Calculated properties

- SnSi4Ge5 [I-4m2]: r²SCAN+SOC mean electron mass 0.28 m_e
- Ti5CN4 [C2/m]: GFN1-xTB (tight binding) lowest optical phonon at the zone centre (negative if imaginary) 139.5 cm⁻¹
- HfZrMo4N6 [P3m1]: WC volume 11 Å³/atom
- PbCdSeTe [R3m], +1.6% uniaxial strain along [0001], other dimensions held: DFT (r2SCAN) computed smallest direct gap 1.157 eV
- Fe3TlTe3 [P63/m]: DFT (r2SCAN) net moment 1.0 μB/atom
- Lu2CoIn3 [P63/mmc], no spin: DFT (LDA) (remark: doubtful: it includes the strain energy of another functional's geometry) energy relative to the ferromagnetic start -0.32 meV per Co atom
- LuVCd [I4mm], on the lattice of ScVCd: DFT (LDA) computed band gap 0.0 eV
- Sb2GeO5 [Imm2]: PBE+D3(BJ) computed smallest direct gap 0.988 eV
- GaSb, on the lattice of GaBi: DFT-PBEsol bulk modulus 30 GPa; vs lab value: unstrained GaSb (zincblende, F-43m): bulk modulus 56.3 GPa
- NiZnSSe [Cm]: DFT (LDA) density of states within about 0.4 eV of the Fermi level 0.863 states/eV per atom, largest spin moment on one atom 0.000 μB
- GeBi2S2Te2 [I-4m2]: MACE-MPA-0 (machine-learned potential) energy of formation -0.1 eV/atom
- Zn4As2S [P4/mmm]: PET-OMat-S (machine-learned potential) elastic constant C11 107.3 GPa, elastic constant C12 23.01 GPa, elastic constant C13 28.14 GPa, elastic constant C33 119.7 GPa, elastic constant C44 27.48 GPa